Crystal & Space group & System & Method & Magnetic moment [Bohr magnetons per atom] & lab value \\
\hline
CsRbMnCl4Br2 & I-4m2 & - & TASK & 0.33 & - \\
VAu4 & C2/m & +3% biaxial strain in the (100) plane, other dimensions held & r2SCAN meta-GGA & 0.00 & unstrained VAu4 (I4/m): saturation moment per atom = 0.2 μB (0 K, approximate value, ordered alloy) \\